When rock-salt LaSb (Fm-3m) is calculated with HSE06 with spin-orbit coupling, the HSE06 energy gap without minus with spin-orbit interaction is 0.00 eV.